Calculated properties

Task: estimate the PBE0-D3(BJ)/SMD//B3LYP-D4 result for the H<sub>3</sub>O⁺-promoted hydrolysis of the Si–N bond of the Si3N4 model cluster SiF<sub>3</sub>-NHSiH<sub>3</sub> in water (A-type (associative) path, +1 explicit H2O, 1 M etchant) (remark: this method missed its lab check; with so few waters the separated reactants lie too high, so the etchant seems too reactive).
Answer: G<sub>rel</sub> of the reactant complex (RC) at 25 °C, with the infinitely separated reactants set to zero 29.5 kJ mol⁻¹, Gibbs energy of activation Δ‡G for TS1 measured from the isolated reactants (formation of the Si-O bond, 25 °C) 55.3 kJ mol⁻¹, relative free energy ΔG of the adduct IM1 at 25 °C (separated reactants taken as zero) 10.1 kJ mol⁻¹, Gibbs free energy of the second transition state (H transfer) relative to the separated reactants at 25 °C 30.1 kJ mol⁻¹, Gibbs free energy of the second intermediate (adduct) relative to the separated reactants at 25 °C 15.6 kJ mol⁻¹ and TS3 free energy relative to infinitely separated reactants (Si–N scission with 2 H transfers, T = 25 °C) 46.4 kJ mol⁻¹

Q: What does PBE0-D3(BJ)/SMD//B3LYP-D4 give for the aqueous cleavage of the Ge-O bond of GeH(SiH3)2-OH (a cluster model of SiGe) by HF (3 further explicit waters, etchant at 1 mol/L, associative path) (remark: this method missed its lab check)?
A: The G<sub>rel</sub> of the reactant complex (RC) at 25 °C, with the infinitely separated reactants set to zero is 13.3 kJ mol⁻¹, the G(TS1) − ΣG(isolated reactants) at 25 °C (Ge–F bond formation and 4 H transfers) is 61.9 kJ mol⁻¹, the ΔG(separated reactants → intermediate adduct) at 25 °C is 12.9 kJ mol⁻¹ and the relative Gibbs energy of the post-reaction complex (25 °C, separated reactants as zero) is 12.8 kJ mol⁻¹.

Task: estimate the ωB97M-V/C-PCM//B3LYP-D4 result for the reaction Si(SiH<sub>3</sub>)(OH)<sub>2</sub>-SiH<sub>3</sub> + HF (Si-Si cleavage, aqueous, Si cluster model) (plus 2 explicit H2O, etchant conc. 1 M, proceeding associatively) (remark: this method missed its lab check).
Answer: G<sub>rel</sub> of the reactant complex (RC) at 25 °C, with the infinitely separated reactants set to zero 21.2 kJ mol⁻¹, G(TS1) − ΣG(isolated reactants) at 25 °C (Si–F bond formation and 2 H transfers) 70.3 kJ mol⁻¹, ΔG(separated reactants → intermediate adduct) at 25 °C 63.6 kJ mol⁻¹, ΔG(TS2) vs. separated reactants (Si–Si cleavage, 2 H transfers, 25 °C) 92.1 kJ mol⁻¹ and relative Gibbs energy of the post-reaction complex (25 °C, separated reactants as zero) -116.2 kJ mol⁻¹

Q: What does PBE0-D3(BJ)/SMD//B3LYP-D4 give for the aqueous cleavage of the In-O bond of In(OH)2(H2O)-OSn(OH)3 (a cluster model of an oxide of In, Ga, Zn or Sn, such as IGZO or ITO) by oxalic acid (with 3 extra explicit water molecules and 1 M etchant, route where the new group first attaches to the metal) (remark: this method missed its lab check; includes the metal's uptake of water; the metal may hold too few waters; forms with a further bridge, which can be much lower, were left out)?
A: The G<sub>rel</sub> of the reactant complex (RC) at 25 °C, with the infinitely separated reactants set to zero is -46.5 kJ mol⁻¹, the Gibbs energy of activation Δ‡G for TS1 measured from the isolated reactants (formation of the In-O bond, 25 °C) is -18.4 kJ mol⁻¹, the free-energy difference at 25 °C (first intermediate, with the bond intact and a non-water entering group attached to the metal, minus separated reactants) is -109.3 kJ mol⁻¹, the ΔG(IM2) relative to isolated reactants (bond unbroken, new metal-bound group other than H₂O, T = 25 °C) is -139.2 kJ mol⁻¹ and the relative Gibbs energy of the post-reaction complex (25 °C, separated reactants as zero) is -43.5 kJ mol⁻¹.

Q: What does ωB97M-V/C-PCM//B3LYP-D4 give for HF-mediated Si–O bond scission in the SiO<sub>2</sub> model cluster Si(OH)<sub>3</sub>-OSi(OH)<sub>3</sub> in water (plus 4 explicit H2O, etchant conc. 1 M, proceeding associatively) (remark: this method missed its lab check)?
A: The G<sub>rel</sub> of the reactant complex (RC) at 25 °C, with the infinitely separated reactants set to zero is 23.4 kJ mol⁻¹, the Gibbs energy of activation Δ‡G for TS1 measured from the isolated reactants (formation of the Si-F bond, 25 °C) is 63.2 kJ mol⁻¹, the relative free energy ΔG of the adduct IM1 at 25 °C (separated reactants taken as zero) is 28.5 kJ mol⁻¹, the Gibbs free energy of the second transition state (H transfer) relative to the separated reactants at 25 °C is 34.9 kJ mol⁻¹, the Gibbs free energy of the second intermediate (adduct) relative to the separated reactants at 25 °C is 30.6 kJ mol⁻¹ and the ΔG(TS3, Si–O cleavage) vs. separated reactants at 25 °C is 32.1 kJ mol⁻¹.

Task: estimate the DLPNO-CCSD(T)/CBS//B3LYP-D4 plus ωB97M-V/SMD solvation result for OH⁻-induced Si–O bond scission in Si(CH<sub>3</sub>)(OH)<sub>2</sub>–OSiH<sub>3</sub> (low-k OSG cluster model) in aqueous solution (plus 2 explicit H2O, etchant conc. 1 M, proceeding associatively) (remark: this method missed its lab check).
Answer: G<sub>rel</sub> of the reactant complex (RC) at 25 °C, with the infinitely separated reactants set to zero -17.1 kJ mol⁻¹, Gibbs energy of activation Δ‡G for TS1 measured from the isolated reactants (formation of the Si-O bond, 25 °C) 41.4 kJ mol⁻¹, ΔG(separated reactants → intermediate adduct) at 25 °C 16.1 kJ mol⁻¹, Gibbs free energy of TS2 (Si–O bond cleavage) relative to the separated reactants at 25 °C 27.6 kJ mol⁻¹ and relative Gibbs energy of the post-reaction complex (25 °C, separated reactants as zero) -23.0 kJ mol⁻¹

Q: What does PBE0-D3(BJ)/SMD//B3LYP-D4 give for HF<sub>2</sub>⁻ + NH<sub>4</sub>⁺ cleavage of the Si-O bond, borosilicate glass cluster model Si(OH)<sub>3</sub>-OB(OH)<sub>2</sub>, in water (with 3 extra water molecules treated explicitly, 1 mol L⁻¹ preassembled etchant, via an associative pathway) (remark: this method missed its lab check)?
A: The G<sub>rel</sub> of the reactant complex (RC) at 25 °C, with the infinitely separated reactants set to zero is 1.7 kJ mol⁻¹, the Gibbs energy of activation Δ‡G for TS1 measured from the isolated reactants (formation of the Si-F bond, 25 °C) is 40.3 kJ mol⁻¹, the relative free energy ΔG of the adduct IM1 at 25 °C (separated reactants taken as zero) is 25.4 kJ mol⁻¹, the TS2 free energy vs. free reactants (2 H transfers, 25 °C) is 33.5 kJ mol⁻¹, the Gibbs free energy of the second intermediate (adduct) relative to the separated reactants at 25 °C is 30.0 kJ mol⁻¹ and the ΔG(TS3, Si–O cleavage) vs. separated reactants at 25 °C is 34.5 kJ mol⁻¹.

Task: estimate the ωB97M-V/C-PCM//B3LYP-D4 result for Si–N bond cleavage by aqueous HF<sub>2</sub>⁻ in the silicon nitride cluster model Si(OH)<sub>3</sub>-NH<sub>2</sub> (plus 6 explicit H2O, etchant conc. 1 M, proceeding associatively) (remark: this method missed its lab check).
Answer: G<sub>rel</sub> of the reactant complex (RC) at 25 °C, with the infinitely separated reactants set to zero 4.1 kJ mol⁻¹, Gibbs energy of activation Δ‡G for TS1 measured from the isolated reactants (formation of the Si-F bond, 25 °C) 28.4 kJ mol⁻¹, ΔG(separated reactants → intermediate adduct) at 25 °C -25.8 kJ mol⁻¹, Gibbs free energy of TS2 (Si–N bond cleavage) relative to the separated reactants at 25 °C -19.9 kJ mol⁻¹ and relative Gibbs energy of the post-reaction complex (25 °C, separated reactants as zero) -41.7 kJ mol⁻¹

Q: What does ωB97M-V/C-PCM//B3LYP-D4 give for the aqueous cleavage of the Si-H bond of SiH(CH3)2-H (a cluster model of hydrogen-rich SiC or SiCO) by HF (3 additional explicit water molecules, 1 M etchant, direct pathway without adduct formation) (remark: this method missed its lab check)?
A: The G<sub>rel</sub> of the reactant complex (RC) at 25 °C, with the infinitely separated reactants set to zero is 39.1 kJ mol⁻¹, the ΔG‡ vs. separated reactants (Si–F formation, Si–H cleavage, 4 H transfers, 25 °C) is 116.2 kJ mol⁻¹ and the relative Gibbs energy of the post-reaction complex (25 °C, separated reactants as zero) is -59.1 kJ mol⁻¹.

Task: estimate the r2SCAN-D4/SMD//B3LYP-D4 result for the aqueous oxidation of the Ge-Ge bond of GeH-Ge at a corner of a ten-atom cage cut from germanium and capped with H, as on a (111) face (a cluster model of germanium) by HO2⁻ (microsolvated by 3 additional H2O, c(etchant) = 1 mol/L, oxidation in multiple steps) (remark: this method missed its lab check).
Answer: G<sub>rel</sub> of the reactant complex (RC) at 25 °C, with the infinitely separated reactants set to zero 18.5 kJ mol⁻¹, ΔG(INT) vs. separated reactants (bond intact, 25 °C) 86.5 kJ mol⁻¹, free energy of the second transition state (Ge–O bond forming, Ge–Ge and O–O bonds breaking, hydrogen transfer) with respect to the isolated reactants at 25 °C 80.7 kJ mol⁻¹ and relative Gibbs energy of the post-reaction complex (25 °C, separated reactants as zero) -288.8 kJ mol⁻¹

Q: What does LC-ωPBE-D3(BJ)/SMD//B3LYP-D4 give for the F⁻-induced scission of the Ti–O bond of TiF<sub>3</sub>-OSi(OH)<sub>3</sub> (a model cluster for Ti silicate) in water (with 3 extra explicit water molecules and 1 M etchant, route where the new group first attaches to the metal) (remark: this method missed its lab check; includes the metal's uptake of water; the metal may hold too few waters; forms with a further bridge, which can be much lower, were left out)?
A: The G<sub>rel</sub> of the reactant complex (RC) at 25 °C, with the infinitely separated reactants set to zero is -43.3 kJ mol⁻¹, the G(TS1) − ΣG(isolated reactants) at 25 °C (Ti–F bond formation and 2 H transfers) is -3.7 kJ mol⁻¹, the intermediate free energy referenced to the free reactants (bond not yet broken, entering group other than water bonded to the metal, 25 °C) is -42.9 kJ mol⁻¹ and the relative Gibbs energy of the post-reaction complex (25 °C, separated reactants as zero) is -47.6 kJ mol⁻¹.

Task: estimate the ωB97M-V/C-PCM//B3LYP-D4 result for the hydrolysis of the Si-Si bond in Si(SiH<sub>3</sub>)F<sub>2</sub>-SiH<sub>3</sub> (a cluster model of silicon) in aqueous solution (direct path (no adduct), 1 extra explicit water, pure water) (remark: this method missed its lab check).
Answer: G<sub>rel</sub> of the reactant complex (RC) at 25 °C, with the infinitely separated reactants set to zero 16.5 kJ mol⁻¹, Gibbs energy of the transition state relative to the separated reactants (Si-O forming, Si-Si breaking and H transfer, 25 °C) 120.3 kJ mol⁻¹ and relative Gibbs energy of the post-reaction complex (25 °C, separated reactants as zero) -107.4 kJ mol⁻¹